{"formula": "Th2TcAl3", "sg": "P63/mmc, #194", "xc": "r2SCAN", "rigidity modulus [GPa]": 60, "Young's modulus (Y) [GPa]": 153}
{"formula": "AlSiSe", "sg": "R-3m, #166", "xc": "HSE06", "theoretical E_gap [eV]": 1.92}
{"formula": "Ag2B2TeSe3", "sg": "C2", "xc": "HSE06", "theoretical lowest direct bandgap [eV]": 2.18, "crystal density [g/cm3]": 6.19, "signed distance to the hull of all other phases (positive above) [meV atom⁻¹]": 114}
{"formula": "Cs3AuSn4", "sg": "Pmmn, #59", "case": "(110) surface", "xc": "r2SCAN", "surface formation energy [J m⁻²]": 0.18}
{"formula": "D019 Mg3Al", "xc": "r2SCAN", "compression modulus [GPa]": 48}
{"formula": "TaMnAl", "sg": "Imma", "xc": "r2SCAN", "largest site-resolved magnetic moment [μ_B]": 2.92, "spontaneous magnetization [T]": 0.00, "unsigned degree of spin polarisation at EF [%]": 0.00, "magnetic energy difference ΔE = E_other − EFM (lowest-energy other order) [meV per magnetic atom]": -139}
{"formula": "cubic perovskite SrFeO3", "sg": "Pm-3m, #221", "xc": "HSE06", "crystal density [g/cm3]": 5.64, "signed distance to the hull of all other phases (positive above) [meV atom⁻¹]": 46, "measured": "density 5.488 g/cm³ (perovskite, from unit-cell volume)"}
{"formula": "Pb7SnTe8", "sg": "Fm-3m, #225", "xc": "HSE06", "remark": "without spin-orbit coupling", "theoretical E_gap [eV]": 0.73}
{"formula": "Ba6Ni5O15", "sg": "R32", "xc": "r²SCAN+U", "remark": "the magnetic order is undecided", "net magnetization [Bohr magnetons per atom]": 0.08}
{"formula": "Cu3Mo2O8(OH)2", "sg": "P-1", "xc": "r²SCAN+U", "remark": "the magnetic order is undecided", "net magnetization [Bohr magnetons per atom]": 0.18}
{"formula": "NbCoAs", "sg": "Pnma, #62", "xc": "r2SCAN", "formation energy per atom [eV atom⁻¹]": -0.50}
{"formula": "1T''-VTe2", "xc": "r²SCAN+rVV10", "remark": "the magnetic order is undecided", "net magnetization [Bohr magnetons per atom]": 0.50}
{"formula": "MnVO4", "sg": "Imma, #74", "xc": "PBEsol+DMFT at 600 K", "share of the density of states projected onto magnetic ions at the poorer gap edge in dynamical mean-field theory (0 if there is no gap or a wide band sets it) [%]": 11}
{"formula": "CoGaSn", "sg": "Pnma, #62", "case": "(101) surface", "xc": "r2SCAN", "workfunction [eV]": 4.31}
{"formula": "Hf3SnO8", "sg": "P2, #3", "xc": "HSE06", "theoretical lowest direct bandgap [eV]": 5.63}
{"formula": "Ti2IrAl3", "sg": "P63/mmc, #194", "xc": "r²SCAN+Gutzwiller", "Gutzwiller mass enhancement m*/m": 1.08, "Sommerfeld coefficient γ per formula unit in the Gutzwiller approximation [mJ/(mol K²)]": 22.0, "Gutzwiller rms local moment √⟨m_z²⟩ at the most magnetic site [μ_B]": 1.535}